Relaxed structures from a DFT study of O on P's site at the P core of the 30° Shockley partial in GaP (F-43m)

They can include metastable forms and reference structures, such as a clean host or a free molecule. Learned potentials proposed many of the starting structures, and made any amorphous part.

The defect in the dipole's cell (Ga288OP287, charge +1), relaxed in r2SCAN:
576
Lattice="20.6184 -18.908 0.9328 19.5518 18.908 -0.8187 0 0 15.4207" pbc="T T T"
P 12.017 9.046 -0.341
Ga 27.621 9.839 -0.276
P 16.542 5.897 -0.172
Ga 25.444 6.675 -0.197
P 18.744 9.034 -0.156
P 25.413 9.035 -0.201
Ga 14.265 9.826 -0.221
Ga 20.972 9.816 -0.152
P 14.284 12.189 -0.198
P 21.076 2.739 -0.065
Ga 16.608 3.543 -0.102
Ga 23.293 3.529 -0.091
P 23.227 5.888 -0.145
Ga 18.776 6.676 -0.142
P 20.968 12.177 -0.119
Ga 16.527 12.97 -0.127
Ga 23.188 12.962 -0.148
P 23.201 15.324 -0.077
Ga 21.185 0.379 0.046
P 16.585 15.33 -0.045
Ga 18.824 16.129 -0.023
Ga 14.622 0.394 0.065
Ga 25.828 -2.752 0.23
P 12.457 -0.431 0.155
Ga 12.488 -2.799 0.288
P 28.167 -6.686 0.392
P 30.422 -3.456 0.389
Ga 10.306 -6.024 0.468
Ga 30.405 -5.842 0.482
P 10.329 -3.696 0.489
P 8.067 -6.723 0.572
Ga 5.846 -2.772 0.693
Ga 32.689 -2.703 0.825
P 5.861 -0.379 0.811
Ga 3.694 0.406 0.904
P 39.63 -0.411 1.051
Ga 37.427 0.393 1.112
P 3.968 2.75 1.133
P 32.863 -0.357 1.225
Ga 6.231 3.419 1.336
Ga 33.16 3.605 1.438
P 6.394 5.805 1.367
P 33.197 5.956 1.475
Ga 8.629 6.638 1.486
P 10.985 2.69 1.638
P 30.95 2.887 1.607
Ga 28.759 6.734 1.609
P 28.742 9.083 1.631
Ga 10.891 9.853 1.558
P 9.136 -0.479 1.652
Ga 13.256 3.541 1.746
P 13.178 5.898 1.661
P 26.561 5.903 1.722
Ga 15.423 6.684 1.742
P 15.392 9.043 1.719
Ga 24.304 9.817 1.735
P 17.735 2.746 1.844
P 24.409 2.744 1.84
Ga 26.617 3.539 1.776
P 19.893 5.889 1.793
Ga 22.117 6.673 1.783
P 22.084 9.033 1.772
Ga 17.63 9.822 1.77
P 17.636 12.182 1.803
P 24.295 12.178 1.763
Ga 19.866 12.966 1.819
P 28.885 -0.395 1.883
Ga 24.538 0.384 1.937
Ga 19.961 3.53 1.851
P 19.906 15.326 1.899
Ga 22.128 16.12 1.88
P 15.654 -0.4 2.039
P 22.326 -0.409 1.974
Ga 11.292 0.356 2.02
Ga 17.869 0.39 1.995
P 17.995 -16.145 2.113
Ga 20.211 -15.345 2.074
P 20.234 -3.547 2.109
Ga 15.781 -2.761 2.138
Ga 22.46 -2.767 2.11
P 20.287 -12.985 2.157
Ga 15.859 -12.181 2.218
Ga 22.515 -12.199 2.165
P 15.865 -9.825 2.244
P 22.545 -9.839 2.197
Ga 24.781 -9.064 2.239
Ga 18.085 -9.045 2.2
P 18.066 -6.687 2.188
P 24.778 -6.702 2.217
Ga 20.29 -5.906 2.171
P 13.573 -3.558 2.226
P 26.973 -3.544 2.199
Ga 29.203 -2.714 2.239
Ga 30.936 0.629 2.24
Ga 13.612 -5.92 2.266
Ga 27.012 -5.905 2.289
Ga 9.159 -2.808 2.327
P 29.276 -9.889 2.401
Ga 11.416 -9.067 2.371
P 11.402 -6.713 2.402
P 31.529 -6.676 2.445
Ga 6.956 -5.95 2.511
P 6.969 -3.59 2.555
Ga 7.037 0.598 2.631
Ga 33.783 -5.913 2.652
P 33.833 -3.552 2.734
Ga 36.098 -2.779 2.824
P 2.706 -0.423 2.852
Ga 0.511 0.396 2.911
P 36.33 -0.42 3.024
O 6.887 2.54 2.976
Ga 34.138 0.362 3.122
P 34.241 2.754 3.324
Ga 32.094 6.726 3.423
Ga 29.884 3.698 3.547
P 9.805 5.879 3.476
P 29.856 6.023 3.538
P 12.026 9.062 3.518
Ga 10.317 3.624 3.61
Ga 12.079 6.7 3.574
Ga 14.276 9.838 3.637
Ga 27.632 9.842 3.576
P 14.378 2.743 3.717
P 27.727 2.756 3.696
P 16.543 5.893 3.687
P 23.234 5.891 3.709
Ga 18.778 6.677 3.715
Ga 25.451 6.684 3.655
P 18.75 9.037 3.699
P 25.419 9.044 3.652
Ga 20.979 9.823 3.704
P 14.279 12.2 3.661
P 20.985 12.188 3.735
Ga 16.523 12.973 3.733
Ga 23.21 12.979 3.707
Ga 27.801 0.371 3.826
P 21.082 2.742 3.788
Ga 16.618 3.534 3.755
Ga 23.296 3.53 3.762
P 16.569 15.332 3.821
P 23.263 15.351 3.774
Ga 18.806 16.128 3.84
P 19.008 -0.404 3.914
P 25.605 -0.41 3.904
Ga 14.492 0.389 3.941
Ga 21.216 0.384 3.893
P 21.29 -16.144 4.002
Ga 23.508 -15.341 3.997
Ga 19.118 -2.762 4.029
P 12.245 -0.422 4.047
Ga 16.894 -15.348 4.061
P 16.956 -12.984 4.13
P 23.63 -12.985 4.093
Ga 19.175 -12.196 4.094
P 19.195 -9.834 4.125
Ga 21.422 -9.051 4.122
P 21.409 -6.692 4.108
Ga 16.953 -5.908 4.118
Ga 23.642 -5.917 4.131
P 23.588 -3.558 4.06
P 16.903 -3.549 4.061
Ga 12.441 -2.781 4.144
Ga 25.817 -2.761 4.093
Ga 25.873 -12.2 4.157
P 25.911 -9.841 4.181
Ga 14.757 -9.05 4.184
P 14.737 -6.694 4.177
P 28.17 -6.677 4.243
P 30.438 -3.451 4.239
P 12.543 -9.838 4.267
Ga 28.153 -9.053 4.294
Ga 10.256 -5.888 4.313
Ga 30.41 -5.837 4.335
P 10.212 -3.488 4.324
P 8.059 -6.707 4.425
Ga 5.942 -2.76 4.513
P 6.175 -0.362 4.63
Ga 32.727 -2.735 4.668
Ga 3.902 0.384 4.739
Ga 31.005 0.626 4.722
Ga 6.33 3.414 4.791
P 39.566 -0.412 4.929
P 4.062 2.74 4.942
Ga 37.366 0.397 4.999
P 33.055 -0.414 5.071
P 6.419 5.813 5.083
Ga 33.181 3.611 5.275
P 33.204 5.96 5.332
P 30.985 2.872 5.425
Ga 8.637 6.655 5.37
Ga 10.893 9.86 5.422
P 13.183 5.89 5.536
Ga 28.753 6.741 5.489
P 28.74 9.088 5.493
P 11.063 2.671 5.614
Ga 13.309 3.531 5.648
Ga 26.608 3.543 5.612
P 19.895 5.889 5.649
P 26.556 5.906 5.577
Ga 15.427 6.684 5.603
Ga 22.119 6.672 5.637
P 15.395 9.042 5.575
P 22.084 9.031 5.628
Ga 17.634 9.823 5.625
Ga 24.304 9.812 5.59
P 24.291 12.171 5.623
P 29.064 -0.344 5.728
P 17.743 2.747 5.702
P 24.401 2.744 5.697
Ga 19.967 3.53 5.707
P 17.642 12.182 5.654
Ga 19.873 12.97 5.67
P 19.922 15.331 5.742
Ga 22.148 16.132 5.719
P 15.681 -0.406 5.839
P 22.303 -0.411 5.846
Ga 17.887 0.39 5.818
Ga 24.506 0.384 5.818
Ga 20.203 -15.342 5.944
P 17.983 -16.143 5.979
P 20.283 -12.982 6.015
Ga 22.512 -12.192 6.018
P 18.064 -6.686 6.05
Ga 20.288 -5.907 6.031
P 20.231 -3.548 5.971
Ga 15.783 -2.767 5.977
Ga 22.455 -2.768 5.97
Ga 15.864 -12.178 6.074
P 15.866 -9.822 6.105
P 22.546 -9.833 6.052
Ga 24.784 -9.056 6.099
Ga 18.085 -9.044 6.06
P 24.785 -6.692 6.074
Ga 13.616 -5.926 6.106
Ga 27.022 -5.891 6.143
P 13.577 -3.566 6.051
P 26.994 -3.525 6.051
Ga 29.231 -2.681 6.087
Ga 11.208 0.319 6.059
P 29.278 -9.877 6.244
Ga 11.416 -9.071 6.193
P 11.402 -6.719 6.19
P 31.528 -6.671 6.301
Ga 6.948 -5.954 6.372
P 6.948 -3.597 6.442
Ga 9.165 -2.885 6.381
Ga 33.78 -5.909 6.519
P 33.821 -3.547 6.613
P 2.753 -0.405 6.647
Ga 36.082 -2.767 6.692
Ga 0.549 0.401 6.717
Ga 7.093 0.416 6.684
P 36.26 -0.403 6.923
P 7.476 2.744 6.859
Ga 34.05 0.422 7.046
P 9.166 -0.59 7.062
P 34.229 2.787 7.192
P 9.776 5.851 7.324
Ga 32.085 6.733 7.278
Ga 9.753 3.479 7.368
Ga 29.89 3.596 7.381
P 29.871 5.956 7.385
Ga 12.024 6.675 7.428
P 12.02 9.047 7.371
Ga 27.619 9.838 7.432
P 27.708 2.772 7.542
P 16.55 5.9 7.546
Ga 25.444 6.674 7.513
P 25.412 9.033 7.508
Ga 14.268 9.828 7.491
P 14.287 12.191 7.513
Ga 27.878 0.418 7.619
P 14.417 2.74 7.6
P 21.076 2.739 7.65
Ga 16.637 3.546 7.62
Ga 23.293 3.528 7.621
P 23.227 5.888 7.567
Ga 18.782 6.679 7.572
P 18.747 9.037 7.556
Ga 20.975 9.818 7.56
P 20.971 12.178 7.592
Ga 16.53 12.972 7.584
Ga 23.191 12.961 7.564
P 23.213 15.323 7.633
P 25.666 -0.398 7.731
P 16.589 15.332 7.665
Ga 18.83 16.132 7.688
P 21.347 -16.142 7.838
Ga 23.587 -15.343 7.841
P 18.969 -0.402 7.781
Ga 14.646 0.389 7.777
Ga 21.186 0.38 7.76
Ga 16.894 -15.343 7.927
P 23.647 -12.99 7.931
P 23.598 -3.552 7.914
P 16.884 -3.543 7.921
Ga 19.104 -2.76 7.886
Ga 25.827 -2.752 7.94
P 12.49 -0.449 7.876
P 16.957 -12.98 7.989
Ga 25.902 -12.263 7.973
Ga 19.178 -12.194 7.953
P 25.926 -9.88 8.017
P 19.199 -9.833 7.982
Ga 21.426 -9.05 7.979
Ga 14.745 -9.046 8.042
P 14.72 -6.687 8.038
P 21.415 -6.691 7.963
Ga 16.941 -5.904 7.976
Ga 23.648 -5.912 7.986
Ga 12.498 -2.817 8
P 12.522 -9.816 8.124
Ga 28.156 -9.057 8.146
P 28.167 -6.68 8.097
P 30.422 -3.454 8.098
Ga 10.314 -6.056 8.165
Ga 30.405 -5.839 8.192
P 10.346 -3.74 8.175
P 8.065 -6.725 8.277
Ga 5.863 -2.784 8.393
Ga 32.689 -2.702 8.536
P 5.911 -0.404 8.526
Ga 3.757 0.422 8.625
P 39.636 -0.407 8.763
Ga 37.432 0.396 8.823
P 4.068 2.769 8.836
P 32.86 -0.356 8.935
Ga 6.335 3.541 8.851
P 6.393 5.894 9.005
Ga 33.157 3.608 9.15
P 33.195 5.959 9.187
Ga 8.64 6.666 9.214
P 9.216 -0.599 9.326
P 10.985 2.696 9.348
P 30.948 2.889 9.318
Ga 28.757 6.736 9.32
P 28.74 9.085 9.341
Ga 10.896 9.862 9.273
P 13.169 5.894 9.377
P 26.56 5.903 9.433
P 15.39 9.041 9.431
Ga 24.304 9.813 9.445
Ga 13.217 3.536 9.46
Ga 26.617 3.539 9.487
P 19.893 5.888 9.508
Ga 15.411 6.681 9.455
Ga 22.117 6.671 9.495
P 22.083 9.03 9.484
Ga 17.628 9.822 9.481
P 17.637 12.183 9.513
P 24.295 12.171 9.473
Ga 19.868 12.969 9.529
P 28.884 -0.395 9.593
Ga 24.538 0.384 9.649
P 17.739 2.746 9.57
P 24.408 2.743 9.552
Ga 19.963 3.53 9.569
P 19.915 15.33 9.608
Ga 22.141 16.129 9.587
P 22.326 -0.411 9.688
Ga 11.305 0.371 9.717
Ga 17.87 0.389 9.711
P 18.013 -16.143 9.823
Ga 20.237 -15.346 9.786
P 20.234 -3.548 9.821
Ga 22.46 -2.769 9.823
P 15.657 -0.401 9.76
P 20.299 -12.986 9.865
Ga 15.859 -12.179 9.93
Ga 22.529 -12.202 9.872
P 22.552 -9.843 9.905
Ga 24.792 -9.08 9.942
Ga 18.085 -9.044 9.913
P 18.065 -6.686 9.9
P 24.783 -6.713 9.923
Ga 20.29 -5.906 9.883
P 13.572 -3.56 9.946
P 26.972 -3.544 9.909
Ga 15.78 -2.761 9.852
Ga 29.203 -2.713 9.949
P 15.864 -9.823 9.957
Ga 13.61 -5.921 9.98
Ga 27.013 -5.905 9.999
Ga 9.188 -2.887 10.026
Ga 30.934 0.63 9.95
P 29.281 -9.867 10.102
Ga 11.415 -9.068 10.085
P 11.399 -6.715 10.117
P 31.533 -6.669 10.154
Ga 6.955 -5.955 10.221
P 6.971 -3.601 10.27
Ga 7.215 0.394 10.336
Ga 33.785 -5.91 10.363
P 33.835 -3.549 10.444
Ga 36.099 -2.777 10.533
P 2.729 -0.408 10.557
Ga 0.528 0.402 10.618
P 36.329 -0.418 10.731
Ga 34.137 0.364 10.83
P 7.493 2.714 10.82
P 34.244 2.755 11.031
Ga 32.092 6.729 11.136
Ga 9.77 3.446 11.197
P 9.777 5.834 11.17
P 29.855 6.024 11.248
P 12.017 9.044 11.225
Ga 29.883 3.699 11.257
Ga 12.015 6.668 11.276
Ga 14.261 9.83 11.346
Ga 27.631 9.842 11.288
P 14.347 2.744 11.429
P 27.726 2.756 11.407
P 16.533 5.89 11.397
P 23.234 5.89 11.42
Ga 18.769 6.672 11.426
Ga 25.451 6.683 11.366
P 18.744 9.032 11.41
P 25.418 9.043 11.363
Ga 20.973 9.818 11.415
P 14.277 12.195 11.371
P 20.979 12.181 11.445
Ga 16.52 12.971 11.443
Ga 23.203 12.969 11.417
Ga 27.8 0.371 11.537
P 21.083 2.741 11.504
Ga 16.591 3.531 11.469
Ga 23.297 3.53 11.475
P 16.569 15.331 11.529
P 23.253 15.335 11.484
Ga 18.806 16.128 11.546
P 19.007 -0.404 11.63
P 25.605 -0.412 11.615
Ga 21.215 0.383 11.606
P 21.337 -16.14 11.708
Ga 23.576 -15.343 11.711
Ga 19.116 -2.762 11.741
Ga 14.473 0.393 11.653
Ga 16.898 -15.347 11.766
P 16.961 -12.983 11.838
P 23.642 -12.986 11.804
Ga 19.183 -12.196 11.802
P 19.199 -9.835 11.834
Ga 21.428 -9.055 11.831
P 21.412 -6.696 11.817
Ga 16.951 -5.907 11.83
Ga 23.649 -5.93 11.842
P 23.592 -3.567 11.771
P 16.901 -3.548 11.775
Ga 25.818 -2.764 11.804
P 12.226 -0.411 11.765
Ga 25.883 -12.216 11.867
P 25.921 -9.851 11.892
Ga 14.755 -9.048 11.897
P 14.735 -6.692 11.892
P 30.438 -3.449 11.949
Ga 12.434 -2.767 11.858
P 12.54 -9.833 11.983
Ga 28.159 -9.049 12.002
P 28.171 -6.673 11.953
Ga 10.255 -5.888 12.034
Ga 30.412 -5.835 12.044
P 8.057 -6.708 12.139
P 10.212 -3.491 12.054
Ga 5.929 -2.787 12.244
P 6.178 -0.416 12.334
Ga 32.727 -2.733 12.378
Ga 3.927 0.393 12.448
Ga 31.005 0.626 12.432
P 39.566 -0.41 12.627
Ga 37.367 0.398 12.703
P 4.081 2.754 12.698
P 33.055 -0.413 12.779
Ga 6.334 3.523 12.783
P 6.398 5.883 12.87
Ga 33.181 3.611 12.982
P 33.205 5.96 13.041
P 30.985 2.872 13.133
Ga 8.641 6.665 13.052
Ga 10.894 9.863 13.124
P 10.927 2.68 13.239
P 13.153 5.878 13.233
Ga 28.754 6.743 13.2
P 28.74 9.089 13.205
Ga 13.185 3.514 13.319
Ga 26.609 3.544 13.323
P 26.557 5.907 13.289
Ga 15.4 6.671 13.308
Ga 22.116 6.67 13.347
P 15.384 9.033 13.283
P 22.082 9.029 13.338
Ga 17.624 9.816 13.334
Ga 24.302 9.81 13.301
P 24.289 12.169 13.334
P 29.064 -0.345 13.439
P 17.731 2.746 13.41
P 24.403 2.744 13.408
Ga 19.958 3.529 13.417
P 19.892 5.887 13.358
P 17.636 12.176 13.364
Ga 19.867 12.965 13.379
Ga 22.137 16.127 13.424
Ga 17.877 0.39 13.53
Ga 24.507 0.383 13.529
P 19.914 15.326 13.452
Ga 20.211 -15.343 13.64
P 15.668 -0.403 13.551
P 22.305 -0.414 13.556
P 17.989 -16.142 13.68
P 20.291 -12.983 13.723
Ga 22.521 -12.194 13.732
Ga 20.29 -5.908 13.74
P 20.232 -3.55 13.681
Ga 15.778 -2.762 13.69
Ga 22.457 -2.772 13.679
Ga 15.866 -12.178 13.782
P 15.867 -9.822 13.814
P 22.551 -9.836 13.764
Ga 24.795 -9.076 13.818
Ga 18.087 -9.045 13.768
P 18.065 -6.686 13.759
P 24.791 -6.707 13.789
Ga 13.612 -5.919 13.82
P 13.57 -3.558 13.765
P 26.995 -3.529 13.763
Ga 29.232 -2.682 13.798
Ga 11.161 0.373 13.767
Ga 11.413 -9.062 13.911
P 11.398 -6.706 13.916
Ga 27.024 -5.896 13.856
P 29.281 -9.868 13.956
P 31.529 -6.668 14.011
Ga 6.947 -5.957 14.091
Ga 9.148 -2.858 14.108
Ga 33.78 -5.908 14.227
P 6.942 -3.603 14.172
P 33.822 -3.546 14.323
P 2.735 -0.411 14.334
Ga 36.082 -2.767 14.4
Ga 0.534 0.399 14.42
Ga 7.062 0.413 14.385
P 36.261 -0.403 14.629
P 9.136 -0.557 14.8
Ga 34.05 0.421 14.754
P 7.429 2.73 14.801
P 34.229 2.786 14.898
P 9.771 5.854 15.024
Ga 32.086 6.732 14.987
Ga 9.717 3.486 15.065
Ga 29.892 3.595 15.091
P 29.872 5.955 15.094
Ga 12.019 6.674 15.129
Ga 27.88 0.418 15.33
P 14.376 2.741 15.27
P 27.71 2.772 15.252
P 25.667 -0.398 15.442
Ga 23.543 -15.344 15.542
P 18.968 -0.403 15.487
P 21.315 -16.144 15.55
Ga 16.893 -15.344 15.629
P 23.599 -3.552 15.623
P 16.885 -3.543 15.629
Ga 19.104 -2.761 15.595
P 16.957 -12.981 15.696
P 23.638 -12.992 15.656
Ga 25.897 -12.27 15.746
Ga 19.178 -12.195 15.66
P 19.2 -9.834 15.69
Ga 21.426 -9.051 15.688
P 14.722 -6.687 15.746
P 21.416 -6.691 15.672
Ga 16.942 -5.904 15.685
Ga 23.649 -5.913 15.694
P 25.924 -9.888 15.764
P 12.524 -9.817 15.834
Ga 14.746 -9.047 15.75
Ga 28.155 -9.066 15.861
